We ran hybrid DFT (HSE06) on a nearest-neighbor Ta_{Hf}–Hᵢ pair in o-HfO₂ (space group Pca2₁) (lowest-energy configuration for each charge state) (remark: the supercell may bias an open shell's anisotropy; not checked against measurements) and found that its lowest principal value of the force dipole tensor at defect charge q = -1, Fermi level at the top of the valence band (positive when it dilates the crystal) is -1.7 eV, its elastic dipole tensor, middle principal component, q = -1, EF at VBM, positive if the defect expands the lattice is 0.2 eV and its largest principal value of the elastic dipole tensor in charge state -1 with the Fermi level at the VBM (positive for lattice expansion) is 11.2 eV.
We ran hybrid DFT (HSE06) on C on O's site next to Hf on Al's site in α-Al2O3 (space group R-3c) (in its lowest form at each charge) (remark: the supercell may bias an open shell's anisotropy; not checked against measurements) and found that its P_min (q = 0), lowest principal value of the elastic dipole tensor Pij (P > 0 for expansion) is 19.5 eV, its second-largest principal component of the elastic dipole tensor for charge state 0 (positive if the defect expands the lattice) is 25.6 eV and its highest principal component of the elastic dipole tensor, P_max (charge state 0, positive for expansion of the host) is 29.5 eV.
We ran DFT-PBEsol on the point defect Kᵢ in cuprite (Cu₂O) (lowest-energy state along the hop path) (remark: a rival form or path lies close; not checked against measurements) and found that its lowest principal value of the force dipole tensor at defect charge q = +1, Fermi level at the top of the valence band (positive when it dilates the crystal) is 10.5 eV, its elastic dipole tensor, middle principal component, q = +1, EF at VBM, positive if the defect expands the lattice is 12.8 eV and its largest principal value of the elastic dipole tensor in charge state +1 with the Fermi level at the VBM (positive for lattice expansion) is 14.4 eV.
When the point defect Arᵢ in sinoite (Si₂N₂O) (lowest-energy state along the hop path) is calculated with DFT-PBEsol (remark: not checked against measurements), the P_min (q = 0), lowest principal value of the elastic dipole tensor Pij (P > 0 for expansion) is 9.4 eV, the second-largest principal component of the elastic dipole tensor for charge state 0 (positive if the defect expands the lattice) is 11.3 eV and the highest principal component of the elastic dipole tensor, P_max (charge state 0, positive for expansion of the host) is 14.0 eV.
We ran DD-r²SCAN on a nearest-neighbor Hf_{Y}–Si_{Y} pair in cubic Y₂O₃ (lowest-energy configuration for each charge state) (remark: not checked against measurements) and found that its P_min (q = 0), lowest principal value of the elastic dipole tensor Pij (P > 0 for expansion) is -18.6 eV, its second-largest principal component of the elastic dipole tensor for charge state 0 (positive if the defect expands the lattice) is -12.3 eV and its highest principal component of the elastic dipole tensor, P_max (charge state 0, positive for expansion of the host) is 0.8 eV.
When a nearest-neighbor Mn_{Ga}–Liᵢ pair in GaN (lowest-energy configuration for each charge state) is calculated with DFT (r2SCAN) (remark: not checked against measurements), the lowest principal value of the force dipole tensor at defect charge q = +1, Fermi level at the top of the valence band (positive when it dilates the crystal) is 4.5 eV, the elastic dipole tensor, middle principal component, q = +1, EF at VBM, positive if the defect expands the lattice is 7.1 eV and the largest principal value of the elastic dipole tensor in charge state +1 with the Fermi level at the VBM (positive for lattice expansion) is 11.9 eV.
We ran DFT (r2SCAN) on Sc on Al's site next to Si on Al's site in wurtzite AlN (space group P63mc) (in its lowest form at each charge) (remark: not checked against measurements) and found that its lowest principal value of the force dipole tensor at defect charge q = +1, Fermi level at the top of the valence band (positive when it dilates the crystal) is 1.8 eV, its elastic dipole tensor, middle principal component, q = +1, EF at VBM, positive if the defect expands the lattice is 4.3 eV and its largest principal value of the elastic dipole tensor in charge state +1 with the Fermi level at the VBM (positive for lattice expansion) is 7.6 eV.
When a nearest-neighbor Si_{Hf}–Ta_{Hf} pair in HfZrO₄ (space group Pc) (ordered alloy, lowest-energy configuration for each charge state) is calculated with DFT (r2SCAN) (remark: not checked against measurements), the lowest principal value of the force dipole tensor at defect charge q = +1, Fermi level at the top of the valence band (positive when it dilates the crystal) is -14.1 eV, the elastic dipole tensor, middle principal component, q = +1, EF at VBM, positive if the defect expands the lattice is -2.4 eV and the largest principal value of the elastic dipole tensor in charge state +1 with the Fermi level at the VBM (positive for lattice expansion) is 8.0 eV.
When a nearest-neighbor Ge_{Si}–N_{O} pair in α-quartz SiO₂ (lowest-energy configuration for each charge state) is calculated with hybrid DFT (HSE06) (remark: not checked against measurements), the lowest principal value of the force dipole tensor at defect charge q = -1, Fermi level at the top of the valence band (positive when it dilates the crystal) is -0.7 eV, the elastic dipole tensor, middle principal component, q = -1, EF at VBM, positive if the defect expands the lattice is 0.2 eV and the largest principal value of the elastic dipole tensor in charge state -1 with the Fermi level at the VBM (positive for lattice expansion) is 4.5 eV.
When S on Si's site next to interstitial O in diamond cubic Si (space group Fd-3m) (in its lowest form at each charge) is calculated with DD-r²SCAN, the lowest principal value of the force dipole tensor at defect charge q = +2, Fermi level at the top of the valence band (positive when it dilates the crystal) is 1.6 eV, the elastic dipole tensor, middle principal component, q = +2, EF at VBM, positive if the defect expands the lattice is 2.6 eV and the largest principal value of the elastic dipole tensor in charge state +2 with the Fermi level at the VBM (positive for lattice expansion) is 15.9 eV.
When the point defect Pᵢ in c-BAs (lowest-energy state along the hop path) is calculated with hybrid DFT (HSE06) (remark: a rival form or path lies close; not checked against measurements), the lowest principal value of the force dipole tensor at defect charge q = +1, Fermi level at the top of the valence band (positive when it dilates the crystal) is 16.8 eV, the elastic dipole tensor, middle principal component, q = +1, EF at VBM, positive if the defect expands the lattice is 17.9 eV and the largest principal value of the elastic dipole tensor in charge state +1 with the Fermi level at the VBM (positive for lattice expansion) is 37.4 eV.
When the point defect Hᵢ in cubic Sc₂O₃ (lowest-energy state along the hop path) is calculated with hybrid DFT (HSE06) (remark: a rival form or path lies close; not checked against measurements), the lowest principal value of the force dipole tensor at defect charge q = -1, Fermi level at the top of the valence band (positive when it dilates the crystal) is 2.6 eV, the elastic dipole tensor, middle principal component, q = -1, EF at VBM, positive if the defect expands the lattice is 5.0 eV and the largest principal value of the elastic dipole tensor in charge state -1 with the Fermi level at the VBM (positive for lattice expansion) is 5.0 eV.
We ran hybrid DFT (HSE06) on a nearest-neighbor Be_{Si}–Be_{Si} pair in 4H-SiC (space group P6₃mc) (lowest-energy configuration for each charge state) (remark: not checked against measurements) and found that its P_min (q = 0), lowest principal value of the elastic dipole tensor Pij (P > 0 for expansion) is -6.9 eV, its second-largest principal component of the elastic dipole tensor for charge state 0 (positive if the defect expands the lattice) is -1.2 eV and its highest principal component of the elastic dipole tensor, P_max (charge state 0, positive for expansion of the host) is 5.9 eV.
When interstitial Ge in CaF2 (space group Fm-3m) (in the lowest form on its migration path) is calculated with DFT (r2SCAN) (remark: not checked against measurements), the P_min (q = 0), lowest principal value of the elastic dipole tensor Pij (P > 0 for expansion) is 19.1 eV, the second-largest principal component of the elastic dipole tensor for charge state 0 (positive if the defect expands the lattice) is 19.3 eV and the highest principal component of the elastic dipole tensor, P_max (charge state 0, positive for expansion of the host) is 19.3 eV.
We ran DD-r²SCAN on a nearest-neighbor Fe_{Ga}–Ge_{Ga} pair in β-Ga₂O₃ (lowest-energy configuration for each charge state) (remark: the supercell may bias an open shell's anisotropy; not checked against measurements) and found that its P_min (q = 0), lowest principal value of the elastic dipole tensor Pij (P > 0 for expansion) is 3.3 eV, its second-largest principal component of the elastic dipole tensor for charge state 0 (positive if the defect expands the lattice) is 4.9 eV and its highest principal component of the elastic dipole tensor, P_max (charge state 0, positive for expansion of the host) is 6.0 eV.
We ran DD-r²SCAN on a nearest-neighbor As_{Ga}–C_{As} pair in GaAs (lowest-energy configuration for each charge state) and found that its lowest principal value of the force dipole tensor at defect charge q = +1, Fermi level at the top of the valence band (positive when it dilates the crystal) is -11.4 eV, its elastic dipole tensor, middle principal component, q = +1, EF at VBM, positive if the defect expands the lattice is -10.8 eV and its largest principal value of the elastic dipole tensor in charge state +1 with the Fermi level at the VBM (positive for lattice expansion) is -10.8 eV.
We ran DFT (r2SCAN) on a nearest-neighbor Li_{Mg}–Sc_{Mg} pair in MgO (lowest-energy configuration for each charge state) (remark: not checked against measurements) and found that its P_min (q = 0), lowest principal value of the elastic dipole tensor Pij (P > 0 for expansion) is 2.8 eV, its second-largest principal component of the elastic dipole tensor for charge state 0 (positive if the defect expands the lattice) is 3.2 eV and its highest principal component of the elastic dipole tensor, P_max (charge state 0, positive for expansion of the host) is 3.5 eV.
We ran DD-r²SCAN on a nearest-neighbor Al_{Si}–Hᵢ pair in zircon-type ZrSiO₄ (lowest-energy configuration for each charge state) (remark: the supercell may bias an open shell's anisotropy; not checked against measurements) and found that its lowest principal value of the force dipole tensor at defect charge q = +1, Fermi level at the top of the valence band (positive when it dilates the crystal) is 6.8 eV, its elastic dipole tensor, middle principal component, q = +1, EF at VBM, positive if the defect expands the lattice is 8.5 eV and its largest principal value of the elastic dipole tensor in charge state +1 with the Fermi level at the VBM (positive for lattice expansion) is 14.3 eV.
We ran DFT (r2SCAN) on a nearest-neighbor Ti_{Zr}–v_{O} pair in monoclinic ZrO₂ (space group P2₁/c) (lowest-energy configuration for each charge state) (remark: the supercell may bias an open shell's anisotropy; not checked against measurements) and found that its P_min (q = 0), lowest principal value of the elastic dipole tensor Pij (P > 0 for expansion) is -8.3 eV, its second-largest principal component of the elastic dipole tensor for charge state 0 (positive if the defect expands the lattice) is -4.7 eV and its highest principal component of the elastic dipole tensor, P_max (charge state 0, positive for expansion of the host) is -2.7 eV.
We ran DD-r²SCAN on the point defect Pd_{Ga} in GaP (lowest-energy configuration for each charge state) (remark: the spin is unsure; not checked against measurements) and found that its lowest principal value of the force dipole tensor at defect charge q = -1, Fermi level at the top of the valence band (positive when it dilates the crystal) is -3.6 eV, its elastic dipole tensor, middle principal component, q = -1, EF at VBM, positive if the defect expands the lattice is -2.8 eV and its largest principal value of the elastic dipole tensor in charge state -1 with the Fermi level at the VBM (positive for lattice expansion) is 4.6 eV.
We ran DFT (r2SCAN) on the vanadium interstitial in rhombohedral LaAlO₃ (space group R3̄c) (lowest-energy state along the hop path) (remark: rough, as the host's stress is far from linear; a rival form or path lies close; the supercell may bias an open shell's anisotropy; not checked against measurements) and found that its lowest principal value of the force dipole tensor at defect charge q = +2, Fermi level at the top of the valence band (positive when it dilates the crystal) is 17.5 eV, its elastic dipole tensor, middle principal component, q = +2, EF at VBM, positive if the defect expands the lattice is 19.7 eV and its largest principal value of the elastic dipole tensor in charge state +2 with the Fermi level at the VBM (positive for lattice expansion) is 34.9 eV.
When a nearest-neighbor Mo_{In}–Oᵢ pair in bixbyite In₂O₃ (space group Ia3̄) (lowest-energy configuration for each charge state) is calculated with hybrid DFT (HSE06) (remark: not checked against measurements), the lowest principal value of the force dipole tensor at defect charge q = +1, Fermi level at the top of the valence band (positive when it dilates the crystal) is -2.2 eV, the elastic dipole tensor, middle principal component, q = +1, EF at VBM, positive if the defect expands the lattice is 3.3 eV and the largest principal value of the elastic dipole tensor in charge state +1 with the Fermi level at the VBM (positive for lattice expansion) is 6.0 eV.
We ran DD-r²SCAN on a nearest-neighbor Si_{N}–Si_{N} pair in beta-Si₃N₄ (space group P6₃/m) (lowest-energy configuration for each charge state) (remark: not checked against measurements) and found that its P_min (q = 0), lowest principal value of the elastic dipole tensor Pij (P > 0 for expansion) is 24.8 eV, its second-largest principal component of the elastic dipole tensor for charge state 0 (positive if the defect expands the lattice) is 66.4 eV and its highest principal component of the elastic dipole tensor, P_max (charge state 0, positive for expansion of the host) is 66.4 eV.
When the point defect v_{Ga} in GaSb (lowest-energy configuration for each charge state) is calculated with DFT (r2SCAN) (remark: the spin is unsure; not checked against measurements), the lowest principal value of the force dipole tensor at defect charge q = -1, Fermi level at the top of the valence band (positive when it dilates the crystal) is -9.8 eV, the elastic dipole tensor, middle principal component, q = -1, EF at VBM, positive if the defect expands the lattice is -9.8 eV and the largest principal value of the elastic dipole tensor in charge state -1 with the Fermi level at the VBM (positive for lattice expansion) is -3.2 eV.